Computed values

| Compound | System | Functional | Remark | Formation energy [eV/atom] |
|---|---|---|---|---|
| cubic perovskite BaGeO3 | started as Pm-3m | PBEsol+D3 | doubtful: it includes the strain energy of another functional's geometry | -2.28 |